First-principles data

crystal; space group; functional; remark; net magnetization [μB/atom]
Ru4Ti8Cu9La2O36; Immm; r2SCAN; the magnetic order is undecided; 0.12
Cd2SCl2; P-3m1; HSE06+D3; -; 0.00
Ag2Cu4Nb3; I4/mmm; r2SCAN; -; 0.00
TiGeO4; Cmmm; r²SCAN+rVV10; -; 0.00
Ga2Hg5Se8; P-4; HSE06; -; 0.00
Be2Zn23S24; P1; r2SCAN; -; 0.00
NiAs2O6; P-31m; r²SCAN+U; -; 0.00
Zn2CuO3; Imm2; r2SCAN; -; 0.17
TiLaGe3; P63/mmc; r2SCAN; -; 0.00
Cu2Ag2TeO6; C2/m; r2SCAN; -; 0.00
TiSi2AsPS2; Pnma; r2SCAN; -; 0.00
NbHfO4; I41md; r2SCAN; -; 0.00